Simulation summary

In2Ga2As3N (space group Pm, monoclinic) | AM05 (remark: doubtful: it includes the strain energy of another functional's geometry) | energy relative to the composition-weighted average of InGaN2 and InGaAs2 in their Pmc21 forms: 109.7 meV/atom
InGaAsN (space group Pmc21, orthorhombic) | AM05 (remark: doubtful: it includes the strain energy of another functional's geometry) | energy relative to the composition-weighted average of InGaN2 and InGaAs2 in their Pmc21 forms: 97.83 meV/atom